Task: estimate the PBEsol result for MnBa2P2O8 (space group C2/m) (+1.6% biaxial strain in the (001) plane, other dimensions held) (remark: doubtful).
Answer: harmonic mean of the directional hole effective masses 1.855 mₑ